Computed values

We ran HSE on Ni on Si's site in 4H-SiC (P63mc) (4H polytype, charge +1, spin 1/2, on the hexagonal site of Si, about Cs symmetry, nucleus: C with 3 Si at 1.89 to 1.91 Å and 1 Ni at 1.92 Å, 1.92 Å from the atom with the most spin, mean of 2 alike) and found that its isotropic ¹³C hyperfine coupling a is 3.50 MHz, its axial ¹³C hyperfine coupling b (A∥ = a + 2b) is 6.77 MHz, its net spin on the atom (in its Voronoi cell) is -0.015 electrons and its net p spin on the atom (in its PAW sphere) is -0.015 electrons.